amorphous Ga-Zn oxide (Ga:Zn = 5:1), Ga atom (bonded to 4 O; 3.21 Å from the defect) at interstitial H (charge -1; as H on metal; nearest metals Ga at 1.6 Å, Zn at 1.9 Å, Ga at 3.0 Å, Ga at 3.2 Å and Ga at 3.2 Å) / DFT-r2SCAN (remark: such values missed their lab check; a learned potential made the glass; usually not the lowest form at this charge) / ⁷¹Ga quadrupolar coupling constant C_Q -11.5 MHz / EFG asymmetry parameter η 0.21
amorphous Ga-Zn oxide (Ga:Zn = 2:1), Ga atom (bonded to 4 O and 1 H; to 4 O without the defect; 2.10 Å from the defect) at an O vacancy with one H 2.0 Å away (charge -1; as H on metal; the missing O was bonded to 2 Ga and 2 Zn; the metals nearest to the vacant site are Ga at 1.5 Å, Zn at 1.6 Å, Ga at 2.0 Å, Zn at 2.7 Å and Zn at 2.8 Å) / DFT-r2SCAN (remark: such values missed their lab check; a learned potential made the glass; metals trap two of the electrons) / ⁷¹Ga quadrupolar coupling constant C_Q 13.9 MHz / EFG asymmetry parameter η 0.26
glassy Ga₂O₃, Ga atom (bonded to 5 O; 3.93 Å from the defect) at interstitial H (charge -1; as H on metal; nearest metals Ga at 1.6 Å, Ga at 2.8 Å, Ga at 2.9 Å, Ga at 3.0 Å and Ga at 3.2 Å) / HSE06 on r2SCAN geometries (remark: such values missed their lab check; a learned potential made the glass; usually not the lowest form at this charge) / ⁷¹Ga quadrupolar coupling constant C_Q 16.8 MHz